AgIBr5 [P-1]; r2SCAN+rVV10; ΔEf -0.11 eV/atom
TaSrNa₅P₄ [Cc, #9]; r2SCAN; ΔEf -0.78 eV/atom